Within PBE0-D3(BJ)//ωB97X-D3(BJ), the gas-phase electron-impact dissociative ionization e + SiHBr → SiH⁺ + Br + 2e (remark: not checked against measurements) is found to have a thermodynamic energy threshold E_thr at 0 K of 11.83 eV.
Within HSE, P_O in alpha-quartz SiO2 (P3221) (net spin 2 μB at charge +1 and 1 μB at charge 0) (remark: the spin is unsure; such barriers missed their lab check, and real ones can be far lower) is found to have a classical barrier to hole trapping by the defect in charge state 0, from configuration-coordinate curves of 0.27 eV and a Marcus barrier height for hole trapping at the defect with charge 0 of 0.20 eV.
N on O's site in amorphous In-Zn oxide (In:Zn = 1:3) (at an O site originally bonded to Zn at 2.02 Å, In at 2.11 Å, In at 2.11 Å, In at 2.45 Å) was studied in HSE06 (relaxed in HSE06) (remark: a learned potential made the glass; not checked against measurements, and a related check on crystals missed; one site in one model), where its (+1/0) donor level below the conduction band equals 0.65 eV, its (0/−1) acceptor level below the conduction band equals 0.43 eV, its (+1/−1) transition level above the valence band equals 1.58 eV, its (+1/0) donor level above the valence band equals 1.48 eV and its (0/−1) acceptor level above the valence band equals 1.69 eV.
Within optB88-vdW//rev-vdW-DF2, Ir(cod) adsorbed on Ir(211) (cod: 1,5-cyclooctadiene) (remark: the same calculation in rev-vdW-DF2 missed its lab check) is found to have a formation energy E_f with respect to solid iridium and gaseous CH4 and H2 of 5.29 eV.